Simulation summary

The $\mathrm{Ga_{Sn}}$ defect in Pb$_{2}$Sn$_{2}$Se$_{3}$Te (Pmmm) (1 out of 8) was studied in DFT-LDA (remark: doubtful: it includes the strain energy of another functional's geometry), where its ΔE$_{sub}$ equals 0.46 eV.
The $\mathrm{Sn_{P}}$ defect in BSi$_{2}$P (I$\bar{4}$2d) (1 out of 16) was studied in PET-MAD-S 1.6 (machine-learned potential), where its ΔE$_{sub}$ equals 2.59 eV.
The (100) facet of BaMg$_{2}$PtAu (I4mm) (6.6 Å slab) was studied in DFT (r2SCAN) (remark: doubtful), where its density of states within about 0.2 eV of the Fermi energy equals 0.284 states/eV per atom.
Within r2SCAN+D3(BJ), a neutral S vacancy (site 5 of 5) in Hf2Zr2TaS10 (P-3m1) (45-atom cell) is found to have a density of states within about 0.4 eV of the Fermi energy of 0.356 states/eV per atom.
Y$_{6}$PbGeC$_{2}$ (Fm$\bar{3}$m) was studied in DFT (PBEsol), where its formation energy per atom equals -0.63 eV/atom.
Ba4Al (I4/m) was studied in PET-OMAD-S (machine-learned potential), where its average volume per atom equals 47.8 Å³/atom.
Within HSEsol, the $\mathrm{Mo_{Se}}^{0}$ defect (site 4 of 4) in NbWMo$_{2}$Se$_{8}$ (Imm2) (24-site supercell) is found to have a density of states within about 0.4 eV of the Fermi energy of 0.051 states/eV per atom.
Within DD-RSH-CAM, the $\mathrm{Te_{Se}}$ defect (site 2 of 2) in Cu$_{2}$Al$_{2}$SSe$_{3}$ (C2) (1 out of 18) is found to have a calculated widest gap in the density of states around E$_{F}$ of 3.058 eV and a calculated occupied-unoccupied gap of 3.058 eV.
The (110) facet of ruthenium monoboride (RuB) (I4$_{1}$md) (6.0 Å slab) was studied in DFT (r2SCAN), where its workfunction equals 4.18 eV.
Within mBEEF, the $\mathrm{Bi_{Se}}$ defect (site 2 of 5) in ordered HfS$_{0.75}$Se$_{1.25}$ (Pm) (1 out of 10) is found to have a calculated occupied-unoccupied gap of 0.000 eV.
Within hybrid DFT (HSE06), a 2D slab of ordered WSe$_{0.5}$Te$_{1.5}$ (Cm) (3-layer stack) (remark: doubtful) is found to have a valence band maximum below the vacuum level of 4.43 eV.
Within DFT (r2SCAN), Sc$_{2}$Ru$_{3}$Al (Cmmm) is found to have an average volume per atom of 15.3 Å³/atom.
Within HISS, a (010) film of MgCdZnTe3 (about 9 Å thick (on the ordered crystal's own axes)) is found to have a CBM depth below vacuum of 3.09 eV.
Within MS2, the $\mathrm{Ge_{V}}^{0}$ defect in SrGeV$_{2}$O$_{8}$ (P$\bar{3}$) (36-site supercell) is found to have a net spin magnetic moment per cell of 1 μB and a maximum site-projected spin moment of 0.512 μB.
Ti4Ir2Co4NiPtAl4 (I-42m) was studied in DFT (r2SCAN) (remark: doubtful: the average over energy may be far from the value at the Fermi level itself, and can even change the other way), where its density of states within about 0.4 eV of the Fermi energy equals 0.331 states/eV per atom and its spin polarization ratio near the Fermi energy equals 71.05 %.
Within hybrid DFT (HSE06), a neutral Te vacancy (site 2 of 2) in La8SnBi3Te4 (R-3m) (32-atom cell) is found to have a density of states within about 0.4 eV of the Fermi energy of 0.375 states/eV per atom.
The $\mathrm{V_{Se}}^{0}$ defect in TaSnS$_{2}$Se$_{2}$ (P$\bar{3}$m1) (24-site supercell) was studied in optB88-vdW, where its density of states within about 0.4 eV of the Fermi energy equals 0.262 states/eV per atom.
The (010) surface of Ti2WCo3Ge3 (Amm2) (10.5 Å film) was studied in DFT (r2SCAN) (remark: doubtful), where its surface energy equals 2.16 J/m².
The $\mathrm{Pt_{Ge}}^{0}$ defect (site 1 of 4) in Pt$_{4}$Ni$_{4}$Ge$_{5}$Si$_{3}$ (Cm) (32-site supercell) was studied in mBEEF, where its density of states within about 0.4 eV of the Fermi energy equals 0.332 states/eV per atom.
The (110) facet of In$_{2}$GeSTe$_{2}$ (I4mm) (11.8 Å slab) was studied in rev-vdW-DF2 (remark: doubtful), where its workfunction equals 4.38 eV.
The $\mathrm{Hf_{Ti}}$ defect (site 2 of 2) in Th2S3-type dititanium trioxide (Pnma) (dopant: Hf, 12.5%) was studied in r2SCAN50+SOC (remark: doubtful), where its calculated widest gap in the density of states around E$_{F}$ equals 3.117 eV and its calculated occupied-unoccupied gap equals 3.117 eV. In the lab, undoped Ti2O3 (R-3c) shows a band gap of 0.1 eV.
Cd substituting for Ga in Ta4ZnGaC2 (P-6m2) (1 in 4) was studied in r2SCAN+rVV10, where its ΔE$_{sub}$ equals 0.93 eV.
A neutral Zr interstitial in HfZrPd4In2 (P-6m2) (32-atom cell, from the pure elements) was studied in hybrid DFT (HSE06) (remark: doubtful: it includes the strain energy of another functional's geometry), where its defect formation energy equals 0.86 eV.
Within r2SCAN+rVV10, a sheet of Ca2MnBr6 (C2/m) (2 layers) is found to have an average distance from each atom to its closest neighbor of 2.779 angstrom, a thickness excluding van der Waals radii of 9.553 angstrom and an average layer spacing d$_{avg}$ of 6.310 angstrom.